Calculations on CH$_3$NHCHCH$_2$ adsorbed on the Ru(0001) surface with rev-vdW-DF2 yield a shortest interfacial C–Ru bond, adsorbate C to surface Ru of 2.15 Å, a shortest interfacial H–Ru bond, adsorbate H to surface Ru of 1.96 Å, a shortest interfacial N–Ru bond, adsorbate N to surface Ru of 2.19 Å, a C–H bond distance in the adsorbate of 1.15 Å, a C–C bond length in the adsorbate of 1.45 Å and a longest intra-adsorbate C-N bond length of 1.48 Å.